Ag (Im-3m)
functional: TPSS
remark: doubtful: it includes the strain energy of another functional's geometry
energy with respect to the hexagonal close-packed structure: 27.56 meV/atom

Pt (Im-3m)
functional: WC
remark: doubtful: it includes the strain energy of another functional's geometry
energy with respect to the hexagonal close-packed structure: 63.72 meV/atom

bcc Co
functional: MEAM (force field)
energy with respect to the hexagonal close-packed structure: 47.30 meV/atom

Cd (Fm-3m)
functional: PET-MAD-S 1.6 (machine-learned potential)
energy with respect to the hexagonal close-packed structure: 4.99 meV/atom